Calculated properties

compound & space group & system & functional & lowest plasmon energy (best-conducting or mean polarization) [eV] \\
\hline
Cd2In4MnPb2 & C2/m, #12 & wavelength: 633, thickness: 10 & r2SCAN, for the best-conducting or the mean polarisation & 11.01 \\
MgS8Sc6 & Fm-3m, #225 & - & r2SCAN, for the best-conducting or the mean polarisation & 2.05 \\